AlNi in Pm-3m, randomly placed Zr atoms on Al sites, concentration 6% on the aluminum sublattice, 2.8 per 100 sites overall, frozen ions, orientationally averaged by r²SCAN + Kubo-Greenwood on PBEsol geometries → ρ_res 24.5 micro-ohm cm, specific residual resistivity of the defects ρ_0/c 8.7 μΩ cm per % of sites
CoAl in Pm-3m, randomly placed Co atoms on Al sites, 2.8 per 100 lattice sites, or 6% of the Al sites, begun with parallel moments, atoms at rest, averaged over directions, two spin channels in parallel by PBEsol + Kubo-Greenwood (remark: the extrapolation to zero broadening is over 20% unsure; spin mixing could raise it) → ρ_res 65.4 micro-ohm cm, specific residual resistivity of the defects ρ_0/c 23 μΩ cm per % of sites
Mo in Im-3m, randomly placed In atoms on Mo sites, defect-to-lattice-site ratio 3.0:100, frozen ions, orientationally averaged by LDA + Kubo-Greenwood on PBEsol geometries → ρ_res 21.0 micro-ohm cm, specific residual resistivity of the defects ρ_0/c 7.0 μΩ cm per % of sites
Al in Fm-3m, randomly placed Ge atoms on Al sites, defect-to-lattice-site ratio 5.8:100, frozen ions, orientationally averaged by LDA + Kubo-Greenwood on PBEsol geometries → ρ_res 3.7 micro-ohm cm, specific residual resistivity of the defects ρ_0/c 0.64 μΩ cm per % of sites